Computed values

1. gaseous LaEt3⁺, doublet, cation of: triethyllanthanum: ωB97X-D3(BJ) zero-point energy 5.098 eV
2. monolayer of ZrSe₂ atop a polar Al₂Se₃ monolayer isostructural with α-In₂Se₃, 1×1 polar layer strained to the 1×1 ZrSe₂ lattice, with its polarization and tetrahedrally coordinated side toward the overlayer: r2SCAN+rVV10 (remark: not checked against measurements; rough, as the gap is nearly or fully closed) energy per unit area required to separate the layers 16.31 meV Å⁻², interlayer spacing d (between the facing atomic planes) 3.190 Å, electric potential of the vacuum above relative to the vacuum below 1.756 V, charge transfer in electrons from the polar layer to ZrSe₂ 4.01 ×10¹² cm⁻²
3. wolfram in Pm-3n, No. 223, Zn in solid solution: r²SCAN (remark: this method missed its lab check) equilibrium activation enthalpy of interstitial diffusion, with its most stable site as the zero of energy 6.09 eV
4. Ir(hfac)(ads) + H(ads) → Ir(ads) + Hhfac(ads) on Ir(100), Hhfac: hexafluoroacetylacetone (enol), hfac: hexafluoroacetylacetonate: optB88-vdW//rev-vdW-DF2 (remark: the same calculation in rev-vdW-DF2 missed its lab check; only an estimate, as no saddle converged) E_TS − E_IS, with the reactants adsorbed separately as the initial state 1.13 eV